ωB97M-V/SMD//B3LYP-D4 run on the aqueous cleavage of the Si-O bond of Si(OH)2-O in the ring Si(OH)2O(SiH2O) (a cluster model of strained SiO2) by H3PO4 with H3O⁺, 3 further explicit waters, etchant at 1 mol/L, its parts already together, associative path (remark: this method missed its lab check) finished: contribution of the gas-phase electronic energy to Δ‡G at T = 25 °C = -70.0 kJ/mol, continuum solvation correction ΔΔG_solv to the free-energy barrier at 25 °C = 26.0 kJ/mol, contribution of the zero-point energy change to the free energy of activation at 25 °C = 17.4 kJ/mol, thermal enthalpy component of the free energy barrier at 25 °C = -4.0 kJ/mol, entropic barrier −TΔS‡ at 25 °C = 63.7 kJ/mol
PBEsol on r²SCAN geometries run on Au interstitial in a-Ta50C25N25, relaxed from the largest voids, site-averaged (remark: not checked against measurements; a learned potential made the glass; an estimate, as the glass settled further at some sites) finished: formation energy in the Au-rich limit (bulk Au reference) = 1.28 eV
HSE06-D3(BJ)//r²SCAN+rVV10 run on a-Si2N2O with coverages of 1.7 nm⁻² for NH2, 3.4 nm⁻² for OH and 3.4 nm⁻² for NH, etch step (*O)2Si(OH)2 + H2O(g) + H2O(g) → (*O)Si(OH)3 + *OH + H2O(g) (H2O breaking the Si-O back bond, with a second H2O as the proton's relay; once the site has reacted with 1 H2O), reaction site: Si, initial bonds to O: 1.61, 1.62, 1.64 and 1.65 Å, bond broken: 1.65 Å, cell area: 1.18 nm² (remark: r2SCAN+rVV10 missed its lab check on barriers; a higher saddle may lie on the way; its edge-sharing tetrahedra may be unusually reactive; one patch of a glass that a learned potential made; one site of one small amorphous model; the reference surface relaxed to a lower form; the surface is metastable, as it has a lower form) finished: reaction barrier measured from the adsorbed initial state = 1.42 eV, transition-state energy relative to the separated reactants = 0.08 eV, backward barrier from the surface-bound products = 1.22 eV
RPBE on r²SCAN geometries run on V2AlC (P63/mmc), Cd migration by the vacancy mechanism, on Al's site, paired with a vacancy of Al (remark: the same calculation in r2SCAN missed its lab check; diffusion in real samples may be far faster) finished: diffusion activation energy at the equilibrium vacancy concentration, bulk Al reference = 3.36 eV
LAK on r²SCAN geometries run on am-InGaZnO4, Zn atom (bonded to 3 O; to 4 O without the defect; 3.75 Å from the defect) at interstitial H (charge -1; as H on metal; nearest metals In at 1.8 Å, In at 2.2 Å, Zn at 2.4 Å, Ga at 3.1 Å and Ga at 3.3 Å) (remark: such values missed their lab check; a learned potential made the glass; usually not the lowest form at this charge; includes a lasting rearrangement of the glass) finished: ⁶⁷Zn quadrupolar coupling constant C_Q = 56.8 MHz
LC-ωPBE-D3(BJ)/SMD//B3LYP-D4 with no outer waters and a literature proton hydration energy run on the aqueous equilibrium [Bi(C6H5N3)(H2O)8]³⁺ ⇌ [Bi(C6H5N3)(OH)(H2O)6]²⁺ + H2O + H⁺, ligand, in any protonation state: benzotriazole (remark: the same calculation in ωB97M-V/SMD missed its lab check; the method's mean absolute error on like measurements is 4.1 log units) finished: acid dissociation exponent at 25 °C = 1.3
r²SCAN-D4//ωB97X-D3(BJ) run on gas-phase oxidative addition of SiH2Cl2 to IrH(CO)3 to form IrH(SiH2Cl)Cl(CO)3 (remark: the same calculation in ωB97M-V missed its lab check on activation energies) finished: ΔH‡(298 K) relative to separated reactants on the singlet surface = 48.4 kJ/mol
DFT-HSE06 run on P on Si's site near the interface of nitrided SiO2 on the polar faces of 4H-SiC, 3.3 Å inside 4H-SiC at interface 1 with nitrided SiO2 (Si face, (0001)) (remark: one site in one model; a metastable level; this method missed its lab check) finished: Et − Ev (0/-1), 4H-SiC = 2.95 eV